Simulation summary

Calculations on a neutral Ga-on-P antisite defect in orthorhombic Al1 Ga1 N1 P1 (space group Pmn2_1, no. 31) (32-site supercell, all Δμ = 0 relative to the elemental phases) with MS-B86bl (remark: doubtful: it includes the strain energy of another functional's geometry) yield a defect formation energy of 2.43 eV.

Calculations on a neutral W monovacancy (site 3 of 3) in tetragonal Hf1 N2 W3 (space group P4mm, no. 99) (24-site supercell, all Δμ = 0 relative to the elemental phases) with HSE06 (remark: doubtful: it includes the strain energy of another functional's geometry) yield a defect formation energy of 0.34 eV.

Calculations on a neutral Zn-on-Y antisite (14-fold site) in Y5Zn2Bi (space group I4/mcm) (32-atom cell, from the pure elements) with HSE06 (remark: doubtful: it includes the strain energy of another functional's geometry) yield a defect formation energy of 0.23 eV.

With r2SCAN, we obtain for a neutral Pt-on-Sc antisite in Mg2Sc2Pt3 (space group R-3m) (49-atom cell, from the pure elements) a defect formation energy of 1.83 eV.

With r2SCAN, we obtain for a neutral C interstitial in Zr2TiMoC4 (space group R3m) (32-atom cell, from the pure elements) a defect formation energy of 3.42 eV.

With LDA, we obtain for a neutral Y monovacancy (next to 4 Bi and 2 Sb) in monoclinic Bi3 Sb1 Y4 (space group P2/c, no. 13) (32-site supercell, all Δμ = 0 relative to the elemental phases) (remark: doubtful: it includes the strain energy of another functional's geometry) a defect formation energy of 4.46 eV.

Calculations on a neutral Al vacancy (site 1 of 4) in Sr3CaAl8 (space group Cm) (36-atom cell, from the pure elements) with PBEsol yield a defect formation energy of 1.43 eV.

Calculations on a neutral Pt-on-W antisite (next to 8 Pt and 4 W) in WPt (space group Amm2) (36-atom cell, Pt-rich) with BEEF-vdW (remark: doubtful: it includes the strain energy of another functional's geometry) yield a defect formation energy of 0.28 eV.

Calculations on a neutral C monovacancy (site 3 of 3) in rhombohedral C5 Nb2 Ti3 (space group R-3m, no. 166) (40-site supercell, all Δμ = 0 relative to the elemental phases) with PBEsol yield a defect formation energy of 0.73 eV.

Calculations on a neutral Te-on-Zn antisite defect (next to 1 S and 3 Te) in orthorhombic ordered ZnS0.25Te0.75 (space group Amm2, no. 38) (32-site supercell, all Δμ = 0 relative to the elemental phases) with MS1 (remark: doubtful: it includes the strain energy of another functional's geometry) yield a defect formation energy of 2.55 eV.

Calculations on a neutral In-on-Pd antisite defect (site 1 of 2) in monoclinic Ca1 In6 Pd6 (space group C2/m, no. 12) (26-site supercell, all Δμ = 0 relative to the elemental phases) with BEEF-vdW (remark: doubtful: it includes the strain energy of another functional's geometry) yield a defect formation energy of 1.20 eV.

Calculations on a neutral P monovacancy (site 3 of 3) in monoclinic ordered Ga0.5Al0.5P0.75As0.25 (space group Pm, no. 6) (32-site supercell, all Δμ = 0 relative to the elemental phases) with HSE06 (remark: doubtful: it includes the strain energy of another functional's geometry) yield a defect formation energy of 4.30 eV.

Calculations on a neutral Co monovacancy (next to 5 Ga and 3 Mn) in trigonal Co3 Ga2 Mn1 (space group P-3m1, no. 164) (36-site supercell, all Δμ = 0 relative to the elemental phases) with PET-OMat-S (machine-learned potential) yield a defect formation energy of 0.80 eV.

With PBEsol, we obtain for a neutral C interstitial in rhombohedral Ir1 Rh1 (space group R-3m, no. 166) (32-atom host supercell, Rh-rich regime) (remark: doubtful) a defect formation energy of 1.64 eV.

With HSE06, we obtain for the neutral Pt self-interstitial in tetragonal Al6 Ba1 Pt1 (space group P4/mmm, no. 123) (32-site supercell, all Δμ = 0 relative to the elemental phases) (remark: doubtful: it includes the strain energy of another functional's geometry) a defect formation energy of -1.07 eV.

Calculations on a neutral Br interstitial in PbBrI (space group R-3m) (24-atom cell, from the pure elements) with r2SCAN+rVV10 yield a defect formation energy of 0.55 eV.

With PBEsol, we obtain for a neutral N monovacancy (site 2 of 2) in monoclinic Hf2 N6 Sc3 Zr1 (space group C2/m, no. 12) (36-site supercell, all Δμ = 0 relative to the elemental phases) a defect formation energy of 3.85 eV.

Calculations on a neutral P vacancy (site 4 of 6) in In4GaAlP6 (space group P3m1) (48-atom cell, from the pure elements) with r2SCAN yield a defect formation energy of 3.51 eV.

Calculations on a neutral Zn monovacancy (site 4 of 5) in monoclinic Cd1 S1 Se5 Zn5 (space group Cm, no. 8) (36-site supercell, all Δμ = 0 relative to the elemental phases) with r2SCAN yield a defect formation energy of 3.75 eV.

Calculations on a neutral In-on-Sb antisite defect (site 1 of 4) in monoclinic ordered In0.8Ga0.2P0.2Sb0.8 (space group Cm, no. 8) (30-site supercell, all Δμ = 0 relative to the elemental phases) with PBEsol yield a defect formation energy of 1.39 eV.

With PET-OMAD-S (machine-learned potential), we obtain for a neutral Ar interstitial in rhombohedral La3 Ru2 (space group R-3c, no. 167) (30-atom host supercell, La-rich regime) a defect formation energy of 0.91 eV.

With WC, we obtain for a neutral Zn vacancy (next to 8 Ti and 6 Zn) in HfTi2Zn3 (space group P4/mmm) (24-atom cell, from the pure elements) (remark: doubtful: it includes the strain energy of another functional's geometry) a defect formation energy of 2.15 eV.

With r2SCAN, we obtain for a neutral Te monovacancy in monoclinic Cd2 Hg1 Se2 Te1 (space group Cm, no. 8) (36-site supercell, all Δμ = 0 relative to the elemental phases) a defect formation energy of 1.86 eV.

Calculations on a neutral Hf monovacancy (11-fold site) in trigonal Bi2 Hf6 Si1 (space group P31m, no. 157) (27-site supercell, all Δμ = 0 relative to the elemental phases) with r2SCAN yield a defect formation energy of 1.24 eV.